Computed values

According to LDA, polar orthorhombic (Pca21) Hf0.5Zr0.5O2 with La on 6.25% of the cation sites and H on 3.12% of the anion sites (stress-free, one Hf15Zr15La2O62H2 SQS, monodomain, 1 = long axis, 3 = polarization direction with fluorite as the nonpolar reference) (remark: not checked against measurements) has an elastic stiffness coefficient c11 (Voigt notation) of 383 GPa, an elastic stiffness coefficient c22 (Voigt notation) of 377 GPa, an elastic stiffness coefficient c33 (Voigt notation) of 363 GPa, an elastic stiffness coefficient c23 (Voigt notation) of 132 GPa, an elastic stiffness coefficient c13 (Voigt notation) of 126 GPa and an elastic stiffness coefficient c12 (Voigt notation) of 160 GPa.